First-principles data

GGA-PBEsol predicts that a carbon-on-boron substitution (CB) in Mg2BeRh5B2 (P4/mbm) (1 out of 8) has a substitutional energy of 1.70 eV.
GGA-PBEsol gives TlFeBr3 (010) (Pnma) (thickness t = 7.6 Å) an E_surf of 0.07 J m⁻².
r²SCAN gives a neutral O interstitial in M'-LuTaO4 (P2/c) (24-atom cell) a max. displacement of host atoms of 0.521 Å.
r²SCAN predicts that a tungsten-on-niobium substitution (WNb) (site 2 of 2) in α-Nb2C (Pnma) (1 out of 16) has a substitutional energy of 0.61 eV.
r²SCAN gives Fe substituting for In (site 1 of 8) in In2PAs (Cm) (1 in 16) a substitutional energy of 1.43 eV.
r2SCAN+D3(BJ)-ATM+SOC predicts that an antimony-on-germanium substitution (SbGe) in Zr5Ge3 (P6_3/mcm) (1 out of 12) has a density of states N(E) averaged over approximately E_F ± 0.4 eV of 0.520 states/eV per atom.
AM05 predicts that a neutral nickel self-interstitial (Ni(i)) in Ni2In2Bi (P3m1) (30-site supercell) has a density of states N(E) averaged over approximately E_F ± 0.4 eV of 0.493 states/eV per atom.
HSE06 gives ordered In0.6Al0.4P0.2Sb0.8 (010) (Cm) (thickness t = 6.6 Å) an ionisation energy of 5.19 eV.
GGA-PBEsol gives SrCaWO5 (P1) a G_H of 23.95 GPa, a Hill-averaged Young's modulus of 64.43 GPa, an ω_max(Γ) of the simulation cell of 813.2 cm^-1, an energy relative to the composition-weighted average of Ca2WO5 and Sr2WO5 in their C2 forms of 10.63 meV/atom, a polycrystalline Poisson's ratio ν (Hill average) of 0.345 and a polycrystalline longitudinal sound velocity of 4.449 km/s.
r²SCAN predicts that CuInHfSe4 (Imma) has a calculated widest gap in the density of states around E_F of 0.342 eV and a calculated E_gap (HOMO-LUMO) of 0.342 eV.
PET-OMat-S (machine-learned potential) gives Ru3Co4Ag (P1) an atomic volume of 12.9 A^3/atom.
LDA gives LiGeBiTe3 (11-20) (P3m1) (thickness t = 4.3 Å) (remark: doubtful: it includes the strain energy of another functional's geometry) an E_surf of 0.33 J m⁻².